Compound  Space group  Case  Method  Remark  Result
RhPt  Pmmn, No. 59  -  GGA-PBEsol  -  density of states within about 0.2 eV of the Fermi level 1.650 states/eV per atom; mean Fermi velocity 3.345 10⁵ m/s; Drude plasma energy (mean over directions) 7.711 eV; resistivity times mean free path, ρλ (mean over directions) 3.968 10⁻¹⁶ Ω m²; energy relative to the P4/mmm structure -2.35 meV/atom
In₄BP₄As  I4̄m2, No. 119  at a pressure of 1 GPa  GFN1-xTB (tight binding)  without LO-TO splitting  highest zone-center phonon 569 cm⁻¹